compound & space group & case & theory & result \\
\hline
triclinic ordered AgCd0.5Zn1.5GaS4 & #1 & ε = +3% along [010], all other strain components zero & r²SCAN & calculated lowest direct band-gap energy E_dir 1.882 eV \\
monoclinic F8MgO2V2 & #12 & ε_biax = +1% in the (001) plane & PET-OMAD-S+D3(BJ) (machine-learned potential) & total energy per atom referenced to zero strain 0.650 meV/atom; average in-plane normal stress (+ tensile, − compressive) 0.724 GPa \\
rhombohedral ordered Cd0.6Hg0.4Se0.8Te0.2 & #160 & - & PET-OMAD-S+D3(BJ) (machine-learned potential) & E_form -0.29 eV atom⁻¹ \\
TlZn2I5 & C2 & - & SCAN & effective mass of electrons 0.96 mₑ \\